* Ca<sub>3</sub>W<sub>2</sub>O<sub>9</sub> (R-3m, no. 166): GGA-PBEsol electron band mass 0.62 m₀
* PdNiCuAl (I-4m2, no. 119): HSE12 mean atomic volume 12.5 Å³ per atom
* MnAuGa (P6<sub>3</sub>/mmc, no. 194): rev-vdW-DF2+SOC electronic DOS in a window of about ±0.2 eV centered on the Fermi energy 0.588 states/eV per atom, largest atomic spin magnetic moment 3.384 μB, maximum absolute local orbital moment 0.019 μB
* La<sub>4</sub>Pt<sub>4</sub>SbP<sub>3</sub> (Imm2, no. 44): GGA-PBEsol (remark: without LO-TO splitting) highest optical phonon frequency at Γ 364 1/cm
* RbMgSbCl<sub>6</sub> (P312, no. 149): AM05 ΔE<sub>f</sub> -1.43 eV per atom
* BaLa<sub>2</sub>O<sub>4</sub> (Fd-3m, no. 227): r2SCAN+D3(BJ)-ATM ΔE<sub>f</sub> -3.44 eV per atom
* Ru<sub>5</sub>Al (P-6m2, no. 187): HSE electronic DOS in a window of about ±0.2 eV centered on the Fermi energy 0.553 states/eV per atom
* Cs<sub>5</sub>CuSbAs (R3m, no. 160): r²SCAN mean atomic volume 41.9 Å³ per atom
* In<sub>4</sub>BiSb<sub>2</sub>Se (I-42m, no. 121): r²SCAN mean atomic volume 35.9 Å³ per atom
* GdIr<sub>2</sub>Ga<sub>2</sub> (I4/mmm, no. 139), uniaxial strain ∥ [001]: +2%, transverse dimensions constant: GGA-PBEsol net magnetization 1.42 μ_B/atom
* wurtzite AlP (P6<sub>3</sub>mc, no. 186), at 1.5 GPa: r²SCAN ΔV/V -1.584 %
* SrPo (Fm-3m): r²SCAN orientationally averaged electronic relative permittivity ε<sub>r</sub>,∞ 6.104, directionally averaged long-wavelength refractive index 2.471, birefringence (n<sub>e</sub> − n<sub>o</sub>) 0.000
* InAlO<sub>3</sub> (Pmn2<sub>1</sub>, no. 31): r²SCAN (remark: doubtful) hole effective mass m<sub>h</sub>* harmonically averaged over directions 2.893 m₀
* TiRuRhSn (F-43m, no. 216): LDA mean atomic volume 15.0 Å³ per atom
* LuGaO3 (R32): HSE theoretical band-gap energy 4.91 eV
* Be<sub>3</sub>Cd<sub>3</sub>Se<sub>2</sub>Te<sub>4</sub> (P3m1, no. 156): HSE theoretical smallest valence-to-conduction band gap at the same k-point 1.164 eV
* SrSn<sub>2</sub>TeS<sub>2</sub> (C2, no. 5): HSE theoretical band-gap energy 0.76 eV
* VMoIr<sub>6</sub> (Fm-3m, no. 225): LDA theoretical band-gap energy 0.00 eV
* TiIr<sub>6</sub>Rh (Fm-3m, no. 225): revTPSS mean atomic volume 14.0 Å³ per atom
* Rh<sub>3</sub>AsP (I2<sub>1</sub>2<sub>1</sub>2<sub>1</sub>, no. 24): BEEF-vdW mean atomic volume 15.1 Å³ per atom
* Mg<sub>2</sub>SiTe<sub>4</sub> (I-42m, no. 121): GGA-PBEsol (remark: doubtful) hole effective mass m<sub>h</sub>* harmonically averaged over directions 0.585 m₀
* KNaTe (P-62m): GGA-PBEsol electron band mass 0.20 m₀
* A15 V<sub>3</sub>Si (Pm-3n, no. 223), under uniaxial strain of -1% in the [110] direction: r²SCAN lowest zone-center optical phonon frequency (negative if imaginary) 93.18 1/cm
* In<sub>4</sub>N<sub>2</sub>PAs (I-4, no. 82), biaxially strained by +3% in the (001) plane: PET-OMAD-S (machine-learned potential) lowest zone-center optical phonon frequency (negative if imaginary) 70.08 1/cm
* MgZnGa6 (P4/mmm): PET-OMat-S (machine-learned potential) ΔE<sub>f</sub> -0.02 eV per atom
* Cr3Si (Pm-3n): HSE electronic DOS in a window of about ±0.4 eV centered on the Fermi energy 0.463 states/eV per atom, highest phonon frequency at q = 0 for the cell used in the calculation 439.0 1/cm
* Nb<sub>2</sub>Pd (P4/nmm, no. 129): TPSS theoretical band-gap energy 0.00 eV
* β-cristobalite SiO2 (I-42d), -1% uniaxial strain along [110]: r²SCAN average transverse strain 0.035 %
* BeZn<sub>3</sub>O<sub>4</sub> (I-42m, no. 121): HSE theoretical band-gap energy 3.26 eV
* Li<sub>4</sub>NBr (R-3m, no. 166): GGA-PBEsol (remark: without LO-TO splitting) highest optical phonon frequency at Γ 629 1/cm
* TiSi<sub>5</sub>C<sub>6</sub> (R3, no. 146): MS1 hole effective mass m<sub>h</sub>* harmonically averaged over directions 1.581 m₀
* ordered CdSe<sub>0.6</sub>Te<sub>0.4</sub> (Imm2, no. 44): HSE mean atomic volume 31.4 Å³ per atom